DFT results

Q: What does BLYP give for OsNaCsO4 [I-4, #82]?
A: The elastic stiffness constant C33 is 23.58 GPa, the elastic stiffness constant C44 is 4.11 GPa, the isotropic Poisson ratio (VRH) is 0.310, the longitudinal sound velocity v_l (polycrystalline) is 2.371 km/s, the isotropic aggregate V_S is 1.243 km/s and the Debye temperature (elastic) is 141.1 K.

Q: What does BEEF-vdW give for Mg3AuRh4 [P4/mmm, #123]?
A: The density of states N(E) averaged over approximately E_F ± 0.2 eV is 1.080 states/eV per atom.

Q: What does GGA-PBEsol give for Sc4Ir3 [R-3m]?
A: The elastic stiffness constant C33 is 191.5 GPa, the elastic stiffness constant C44 is 62.22 GPa, the isotropic Poisson ratio (VRH) is 0.329, the longitudinal sound velocity v_l (polycrystalline) is 4.626 km/s, the isotropic aggregate V_S is 2.337 km/s and the Debye temperature (elastic) is 296.7 K.

Q: What does PET-MAD-S 1.6 (machine-learned potential) give for TaLa2MgO6 [R-3, #148] (-3% equibiaxial strain in (11-20), other strain components zero)?
A: The E_strain is 26.91 meV/atom and the mean in-plane stress (negative in compression) is -12.23 GPa.

Q: What does PET-OMAD-S (machine-learned potential) give for NbTaZr2Ge2 [Immm, #71] (+2.4% equibiaxial strain in (001))?
A: The atomic volume is 18.8 Å³ per atom.

Q: What does r2SCAN+SOC give for PdPtAuZn [I4/mmm]?
A: The atomic volume is 15.1 Å³ per atom.

Task: estimate the r²SCAN result for Cd3MnMg4S4Te4 [Cm, #8].
Answer: distance from magnesium to the closest atom in its first coordination shell 2.439 Å and longest Mg–neighbour distance in the first coordination sphere 2.777 Å

Q: What does HISS give for Li7Al [P-1]?
A: The bulk modulus B is 19 GPa.

Task: estimate the GGA-PBEsol result for ordered Rh5Sn0.5Ge2.5 [Pm, #6] (-1.5% equibiaxial strain in (001)).
Answer: density of states N(E) averaged over approximately E_F ± 0.4 eV 0.537 states/eV per atom, E_strain 5.716 meV/atom and mean in-plane stress (negative in compression) -4.272 GPa

Q: What does r²SCAN give for YRh2GaPb [P4/nmm]?
A: The computed band gap is 0.00 eV.

Q: What does GGA-PBEsol give for Zr2HfBa3Sb6 [C2/m, #12] (remark: without LO-TO splitting)?
A: The top zone-centre optical mode is 170 1/cm.

Task: estimate the PET-OMat-S (machine-learned potential) result for CrFeB4 [P6/mmm].
Answer: elastic stiffness constant C44 120.6 GPa, isotropic Poisson ratio (VRH) 0.264, longitudinal sound velocity v_l (polycrystalline) 8.781 km/s, isotropic aggregate V_S 4.971 km/s and Debye temperature (elastic) 843.4 K